First-principles data

Si diffusion in bulk Ru by PBEsol (remark: the same calculation in r2SCAN missed its lab check) → total activation energy for diffusion 4.62 eV
N diffusion in bulk hcp Ti by RPBE (remark: the same calculation in r2SCAN missed its lab check) → total activation energy for diffusion 2.30 eV